LAK on r²SCAN geometries run on melt-quenched amorphous InGaZnO4 (quench rate 270 K/ps), In atom (bonded to 6 O at 2.06 to 2.52 Å), pristine, quenched model 8 (remark: such values missed their lab check, which had only other elements; a learned potential made the glass) finished: ¹¹⁵In C_Q = 218 MHz